{"formula": "polar o-phase (Pca21) Hf0.5Zr0.5O2 (111) layer between two grounded Mo (111) contacts", "case": "6 cation planes thick, ordered alloy, bcc Mo strained to fit the film, abrupt single-domain model, polarization counted from cubic fluorite", "xc": "LDA on r²SCAN+rVV10 geometries", "remark": "the same calculation in r2SCAN+rVV10 missed its lab check; the electrode is strained by up to 7.2%; includes any change in the interface's bonding", "change in electron barrier height on polarisation reversal (pointing away from the electrode minus towards it) [eV]": -0.23}
{"formula": "Si0.5Ge0.5(100)-(2×1), with one Cl on each dimer atom", "case": "etch step (*Ge)(*Si)GeCl2 + HCl(g) → (*Si)GeCl3 + *GeH (HCl breaking the Ge-Ge back bond; once the site has reacted with 1 Cl2), at the Ge that starts bonded to Cl at 2.18, Cl at 2.27, Si at 2.44 and Ge at 2.52 Å, whose 2.52 Å bond breaks, 1.22 nm² cell", "xc": "transition-state theory on RPBE//r²SCAN+rVV10", "remark": "r2SCAN+rVV10 missed its lab check on barriers; includes the strain of a crowded layer; one random arrangement of the alloy", "log10 of the rate of passage through the TS in s⁻¹ per free site from the gas-phase reactant at 1 Torr and 25 °C": -27.1, "log10 of the rate of passage through the TS in s⁻¹ per free site from the gas-phase reactant at 1 Torr and 250 °C": -13.9, "log10 of the rate of passage through the TS in s⁻¹ per free site from the gas-phase reactant at 1 Torr and 600 °C": -6.8}
{"formula": "reaction Mo(CH2CHCH2)Cp(CO)2* + H* → MoCp(CO)2* + CH3CHCH2* on Mo(110) precovered with 11.4 H per nm²", "case": "1.75 nm² cell", "xc": "harmonic transition-state theory on RPBE//rev-vdW-DF2", "remark": "an adsorbed state may be short-lived; the path may rise further; only an estimate, as no saddle converged; may be too fast, as any rise to the separated fragments isn't counted", "log10 of the forward reaction rate per site in s⁻¹ at unit coverages and 200 °C": -9.7, "log10 of the forward reaction rate per site in s⁻¹ at unit coverages and 300 °C": -5.4, "log10 of the forward reaction rate per site in s⁻¹ at unit coverages and 400 °C": -2.4}
{"formula": "polar Pca2₁ Hf0.5Zr0.5O2 containing Yb on 6.25% of cation sites together with compensating O-site vacancies on 1.56% of O sites", "case": "stress-free, one quasi-random Hf15Zr15Yb2O63 cell, single domain, axis 1 the long one and 3 along the polarization as counted from fluorite", "xc": "DFT (PBEsol)", "remark": "not checked against measurements", "e33 [C/m2]": -1.28, "e31 [C/m2]": -1.21, "e32 [C/m2]": -1.45, "e15 [C/m2]": -0.18, "e24 [C/m2]": 0.70}
{"formula": "amorphous phase of In-Ga-Zn-O with 2:1:2 cation stoichiometry", "case": "Ga atom (neighbours O at 1.81, 1.83 and 1.86 Å; H at 1.66 Å; nearest metal Zn at 3.02 Å; 1.63 Å from the defect) at an O vacancy holding one H (charge +1; as H on metal; the missing O was bonded to 1 In, 1 Ga and 1 Zn; nearest metals Ga at 1.6 Å, Zn at 2.0 Å, In at 2.4 Å, Zn at 3.5 Å and Zn at 3.7 Å)", "xc": "HSE06 ΔSCF on r²SCAN geometries", "remark": "not checked against measurements; a learned potential made the glass; without the cell's charged background, about 0.2 eV higher per unit of positive charge", "Ga 2p BE shift vs. mean Ga BE of the defect-free film [eV]": 0.47}
{"formula": "(111) face of silicon with one hydrogen atom bonded to each outermost atom", "case": "recoil ejection of SiH from the surface, kick along the outward normal to the group SiH as a whole, which has 3 Si-Si bonds to the surface and whose Si lies 1.50 Å below the highest atom, 1.15 nm² cell at 0 K", "xc": "RPBE on r²SCAN geometries", "remark": "the same calculation in r2SCAN missed its lab check on differences between elements' cohesive energies", "energy to remove a neutral SiH fragment to infinity without any relaxation [eV]": 6.10}
{"formula": "amorphous HfO2 surface bearing 6.7 OH groups per nm²", "case": "(cyclopentadienyl)tris(dimethylamido)hafnium adsorbed on a full inhibitor layer of ethanol (bound by EtOH + OH* → C2H5O* + H2O; 5.9 per nm²), less one molecule per cell,, 1.19 nm² cell", "xc": "transition-state theory on r²SCAN+rVV10", "remark": "not checked against measurements; one patch of a glass that a learned potential made; with estimated vibrations", "Arrhenius activation energy of molecular desorption at 250 °C [eV]": 0.81, "log₁₀ of the Arrhenius prefactor for desorption of the intact molecule, in s⁻¹, at 250 °C": 19.1, "decadic logarithm of the molecular desorption rate constant in s⁻¹ at 150 °C": 9.4, "decadic logarithm of the molecular desorption rate constant in s⁻¹ at 250 °C": 11.3, "decadic logarithm of the molecular desorption rate constant in s⁻¹ at 350 °C": 12.5}
{"formula": "aluminum nitride AlN", "sg": "P6_3mc, no. 186", "case": "V_N at the a-type TED, Burgers vector 1/3⟨11-20⟩, line along [0001], glide plane (1-100), core structure: 4 ring, one defect per 10.0 Å of line", "xc": "HSE06 on r²SCAN geometries", "remark": "the same calculation in r2SCAN missed its lab check in Si; may include the metastable core's own relaxation", "dislocation binding energy for a Fermi level 0.5 eV above the valence band maximum, positive if attractive [eV]": 4.14, "dislocation binding energy for a Fermi level 3.72 eV above the valence band maximum, positive if attractive [eV]": 3.30}
{"formula": "amorphous MoO3 with 4.1 × 10¹⁴ OH/cm² (model of Mo native oxide)", "case": "reaction OH* + Hacac → acac* + H2O (Hacac = acetylacetone (enol)), 1.46 nm² cell", "xc": "r²SCAN+rVV10", "remark": "one patch of a glass that a learned potential made", "H–O separation at the saddle point for the bond that forms [Å]": 1.21, "Mo–O separation at the saddle point for the bond that forms [Å]": 1.93, "dTS(O–H) of the bond cleaved in the reaction [Å]": 1.19, "dTS(Mo–O) of the bond cleaved in the reaction [Å]": 2.07, "lower bound on the imaginary frequency along the reaction coordinate at the transition state [cm^-1]": 433, "ZPE correction to the transition-state energy, relative to the separated reactants [eV]": -0.04}
{"formula": "gas-phase reaction SiH3Cl + HF → SiH2FCl + H2", "xc": "ωB97M(2)//PBE0-D3(BJ)", "remark": "not checked against measurements; the barrier from the reactants' complex may be much higher", "Δ‡H (one step, 298 K, from separated reactants) [kJ/mol]": 120.2}
{"formula": "splitting of Al(CH3)3* into Al(CH3)2* and CH3* on the (111) face of rhodium with preadsorbed chlorine at 6.0 × 10¹⁴ cm⁻²", "case": "1.01 nm² cell", "xc": "optB88-vdW//rev-vdW-DF2", "remark": "the same calculation in rev-vdW-DF2 missed its lab check on clean surfaces' barriers; the layer rearranges into a higher form than its reference, and a lower one may exist", "activation barrier relative to the adsorbed reactant [eV]": 0.03, "ETS − E(gas-phase reactant) [eV]": -1.55, "difference in gas-referenced transition-state energy between the covered and clean surfaces (covered − clean) [eV]": 0.60}
{"formula": "amorphous phase of In-Ga-Zn-O with 5:1:6 cation stoichiometry", "case": "Zn atom (neighbours O at 1.92, 1.94, 1.97 and 2.03 Å; nearest metal Zn at 2.89 Å; 2.39 Å from the defect) at interstitial H (charge +1; as a hydroxyl; nearest metals Zn at 2.4 Å, Zn at 2.6 Å, In at 2.7 Å, In at 2.9 Å and Zn at 3.0 Å)", "xc": "HSE06 ΔSCF on r²SCAN geometries", "remark": "not checked against measurements; a learned potential made the glass; without the cell's charged background, about 0.2 eV higher per unit of positive charge", "Zn 2p BE shift vs. mean Zn BE of the defect-free film [eV]": 0.09}
{"formula": "α-quartz SiO2(0001) with 9.7 geminal silanols per nm²", "case": "etch step (*O)SiF3 + COF2(g) → *OCOF + SiF4(g) (COF2 breaking the last Si-O back bond; once the site has reacted with 1 HF), 1.44 nm² cell", "xc": "r²SCAN+rVV10", "remark": "this method missed its lab check on barriers; includes a rearrangement after desorption", "overall Ea (max. rise from any state to a later one, incl. desorption) [eV]": 2.68}
{"formula": "bare Cu(111) versus methylated amorphous SiO2 (SiOCH model) with 2.8 Si-CH3 per nm² and 1.4 OH per nm²", "case": "initial uptake of bis(cyclopentadienyl)ruthenium after the inhibitor butylphosphonic acid (100 Pa; a layer with a one-molecule gap in each cell wherever it stays, which leaves SiOCH with none), precursor at 10 Pa", "xc": "transition-state theory on optB88-vdW//r²SCAN+rVV10 (no better than guessing on published processes)", "remark": "r2SCAN+rVV10 missed its lab check on sticking probabilities; first steps on ideal surfaces, not a film's selectivity; one patch of a glass that a learned potential made; the limits are for a further step that takes 1 s or no time; the slab may have a lower form; this approach missed its lab check on selectivity; uptake on Cu(111) is rough; uptake on SiOCH may be too low", "log10 uptake-rate ratio, Cu(111) over SiOCH, at 150 °C (lower bound)": -17.9, "upper bound on log10 of the uptake-rate ratio, Cu(111) to SiOCH, at 150 °C": -16.4}
{"formula": "CCN(a) → C2(a) + N(a) on RhAl(110)-Al/Rh", "xc": "harmonic transition-state theory on RPBE//rev-vdW-DF2", "log10 of the forward rate constant in s⁻¹ at 200 °C": -13.1, "log10 of the forward rate constant in s⁻¹ at 300 °C": -8.7, "log10 of the forward rate constant in s⁻¹ at 400 °C": -5.6, "log10(k_rev/s⁻¹) at 300 °C, per site at unit coverages": -3.9}
{"formula": "bare tungsten(110)", "case": "reaction HfCl4 → HfCl3* + Cl* at a full inhibitor layer of pyridine (bound by pyridine → C5H4N* + ½ H2; 4.7 per nm²), less one molecule per cell,, 1.48 nm² cell, gas at 10 Pa", "xc": "transition-state theory on r²SCAN+rVV10", "remark": "not checked against measurements; a higher saddle may lie on the way; the inhibitors move aside, over an unknown barrier; with estimated vibrations", "Arrhenius activation energy Ea with the adsorbed state as initial state, T = 250 °C [eV]": 1.95, "log10(ν / s⁻¹) of the reaction out of the adsorbed state at 250 °C": 13.1, "log10 of the surface reaction rate constant relative to the adsorbed state, k in s⁻¹, T = 250 °C": -5.6, "log10 of the rate constant of the reverse reaction in s⁻¹ at 250 °C": 9.8, "log₁₀ of the forward reaction rate per surface site (s⁻¹) at 250 °C, back reaction ignored": -5.6}
{"formula": "TiAl3", "sg": "I4/mmm", "case": "C migration by the interstitial mechanism, at the highest saddle for diffusion in three dimensions, C next to 1 Ti and 3 Al", "xc": "DFT (r2SCAN)", "d_min(C-Ti) [Å]": 1.86, "d_min(C-Al) [Å]": 1.88, "separation of the carbon atom from the closest ideal C-neighboring aluminum lattice site [Å]": 1.41, "C hop length [Å]": 2.78}
{"formula": "H2 on the Al/Sc-terminated (111) surface of Al3Sc at an initial N coverage of 13.8 atoms nm⁻²", "case": "1.16 nm² cell", "xc": "RPBE//rev-vdW-DF2", "remark": "the same calculation in rev-vdW-DF2 missed its lab check on clean surfaces; the surface itself rearranges; the layer rearranges into a lower form than its reference; the layer is metastable; it binds differently on the clean surface", "ΔΔE_ads vs. clean surface (positive = weaker binding) [eV]": 0.10}
{"formula": "gas-phase reaction MoOCl4 + HOSiH2OSiH2OH → MoO(OSiH2OSiH2OH)Cl3 + HCl", "case": "path: proton relay through the neighboring OH; second reactant: a molecular model of a pair of neighbouring silanols; surface modeled: silica", "xc": "r²SCAN-D4//ωB97X-D3(BJ)", "remark": "not checked against measurements; the direct proton transfer may be lower", "enthalpic barrier at 298 K from infinitely separated reactants along the singlet reaction path [kJ/mol]": -7.0}
{"formula": "gaseous Al(NEtMe2)", "case": "name: (ethyldimethylamine)aluminium", "xc": "CCSD(T)//ωB97X-D3(BJ)", "remark": "not checked against measurements", "vertical IE [eV]": 4.65, "first adiabatic ionization energy [eV]": 4.58}
{"formula": "hexagonal Laves phase MoBe2", "case": "r2SCAN structure", "xc": "DFT (PBEsol)", "(ρ₀λ)_a, constant mean free path [×10⁻¹⁶ Ω m²]": 17.9, "ρ₀λ product along c (constant mean free path approximation) [×10⁻¹⁶ Ω m²]": 11.0, "constant-mean-free-path ρλ (harmonic mean over the three principal axes) [×10⁻¹⁶ Ω m²]": 14.8}
{"formula": "C11b MoSi2(110)/C11b MoSi2(110) interface containing 7.1 × 10¹⁴ H atoms/cm²", "case": "listed from the bottom up, close-packed rows parallel", "xc": "RPBE", "remark": "the same calculation in r2SCAN missed its lab check; an idealized interface; a lower structure may exist", "smallest work of separation among the possible fracture planes [J/m2]": 2.86}
{"formula": "gaseous InMeI2", "case": "name: diiodo(methyl)indium", "xc": "B2GP-PLYP-D3(BJ)//ωB97X-D3(BJ)", "remark": "not checked against measurements", "vertical IE [eV]": 9.18, "first adiabatic ionization energy [eV]": 8.74, "adiabatic electron affinity (EA_a) [eV]": 1.70}
{"formula": "the gas-phase dissociative ionization e⁻ + V(O)H3 → VH3⁺ (rearranged) + O + 2 e⁻", "xc": "B2GP-PLYP-D3(BJ)//ωB97X-D3(BJ)", "remark": "not checked against measurements", "thermochemical onset at 0 K [eV]": 13.54}
{"formula": "CH3C(CH2)CH2 on β-Mo2N(001) with both Mo and N atoms in the terminating layer", "xc": "rev-vdW-DF2", "net Bader charge of the adsorbate [e]": -0.55, "work function change upon adsorption at one adsorbate per 1.08 nm² [eV]": -0.29, "highest harmonic wavenumber of the adsorbate [cm^-1]": 3082}
{"formula": "the aqueous equilibrium [In(C2H3N3)(H2O)5]³⁺ + C2H3N3 ⇌ [In(C2H3N3)2(H2O)4]³⁺ + H2O", "case": "ligand, in any protonation state: 1,2,4-triazole", "xc": "r²SCAN-D4/SMD//B3LYP-D4 with 12 explicit outer waters", "remark": "the same calculation in ωB97M-V/SMD missed its lab check; the method's mean absolute error on like measurements is 1.9 log units; a structure keeps a stray imaginary mode", "base-10 logarithm of the binding constant K at 25 °C": 0.8}
{"formula": "ZrO2 with the monoclinic P21/c structure, Ba acceptors on 3.12% of the cation sublattice, O-site vacancies (1.56%) providing charge compensation", "case": "clamped to the polar phase's (001) plane at +3% biaxial strain, in its own lowest orientation, one quasi-random Zr31BaO63 cell", "xc": "r²SCAN+rVV10", "⟨Z*⟩ of Ba [e]": 2.90, "⟨Z*⟩ of Zr [e]": 5.28, "⟨Z*⟩ of O [e]": -2.64}
{"formula": "tantalum silicide TaSi2", "sg": "P6_422, no. 181", "case": "(10-11) facet, outer planes as cut: TaSi/Ta/TaSi/Si at depths of 0.0/0.6/1.2/1.7 Å", "xc": "RPBE//rev-vdW-DF2", "remark": "not checked against measurements", "γ_surf (at mid-range chemical potentials) [J/m2]": 2.48}
{"formula": "a-InGaZnO4", "case": "In atom (bonded to 5 O; to 6 O without the defect; 3.76 Å from the defect) at interstitial H (charge +1; as a hydroxyl; nearest metals Ga at 2.4 Å, In at 2.6 Å, Ga at 2.8 Å, Ga at 2.9 Å and Zn at 3.0 Å)", "xc": "LAK on r²SCAN geometries", "remark": "such values missed their lab check, which had only other elements; a learned potential made the glass; includes a lasting rearrangement of the glass", "indium-115 quadrupolar coupling C_Q [MHz]": 144}
{"formula": "biaxially strained (−1.5%) clean Si(001)-(2×1)", "case": "reaction Sb (second layer) + Si (top layer) → Sb (top layer) + Si (second layer) (direct exchange between the top two layers; the two bonded atoms swap places directly, with no adatom or vacancy to help), 2.29 nm² cell", "xc": "RPBE//r²SCAN+rVV10", "remark": "not checked against measurements", "reaction energy [eV]": -1.23}
{"formula": "gas-phase dissociative electron attachment e⁻ + CH3C≡CH → CH3CC⁻ + H", "case": "parent molecule: propyne", "xc": "ωB97M-V//ωB97X-D3(BJ)", "remark": "not checked against measurements", "thermochemical onset at 0 K [eV]": 2.93}
{"formula": "ZrCl4 adsorbed on TiN(111) with O occupying all sites of the next N layer", "case": "coverage 1.08 per nm², reacted: split into ZrCl3 (on O) and Cl (on Ti), 1 Zr-Cl bond opened", "xc": "r²SCAN+rVV10", "remark": "not checked against measurements; an idealized termination; other products may be lower", "reactive adsorption energy from the gas (negative if exothermic) [eV]": -1.63}